Calculated properties

crystal  case  functional  Al-O bond length to the leaving ligand in the reactant [Å]  total Mayer-Wiberg bond order to the leaving ligand  Q_Bader(L), L = leaving ligand, reactant geometry [e]  bond snapping energy (electronic, unrelaxed fragments) [kJ/mol]
gas-phase reaction AlMe2(hfac) → AlMe2 + hfac  hfac: hexafluoroacetylacetonato  PBE0-D3(BJ)  1.876  0.90  -0.90  618